Formula & System & Method & Remark & Result \\
\hline
hydroxyl-covered monoclinic HfO2(-111) with OH densities of 2.3 nm⁻² (terminal) and 2.3 nm⁻² (bridging) & O atom (bonded to C, and to Hf of the surface; O-C 1.17 Å, O-surface Hf 2.52 Å; one of 2 alike) of intact adsorbed Mo(CO)6, coverage 0.76 per nm² & r²SCAN ΔSCF on r²SCAN+rVV10 geometries & its lab check passed, but had no case like this; a bond of the surface opens & core-level O 1s binding energy (from the vacuum level of the adsorbate-free surface, calibrated to one measured line) 538.21 eV; core-level O 1s binding-energy shift (relative to the substrate's own line) 3.00 eV; initial-state part of the O 1s shift (relative to the substrate's own line) 2.60 eV; final-state (screening) part of the O 1s shift (relative to the substrate's own line) 0.40 eV \\
α-cristobalite SiO2(101) with 4.9 single silanols per nm² & surface O atom (bonded to Si, and to Hf of the adsorbate; 0.4 Å below the adsorbate-free surface's top heavy atom) beside the adsorbed product of the step Hf-O-H* + Zr(NMe2)4 → Hf-O-Zr(NMe2)3* + HNMe2 (earlier: HfCl4 binds at O-H and loses Cl as HCl, then H2O replaces the grafted group's Cl with OH, releasing HCl (three times)), coverage 0.61 per nm² & PBEsol ΔSCF on r²SCAN+rVV10 geometries & its lab check passed, but had no case like this; the product may have lower forms & core-level O 1s binding energy (from the vacuum level of the adsorbate-free surface, calibrated to one measured line) 537.01 eV; core-level O 1s binding-energy shift (relative to the substrate's own line) -0.94 eV \\